DFT results

HoTeI [Pmmn]
functional: r²SCAN+rVV10
hole effective mass along the a axis: 0.25 mₑ
effective hole mass parallel to b: 0.56 mₑ
hole effective mass along the c axis: 40 mₑ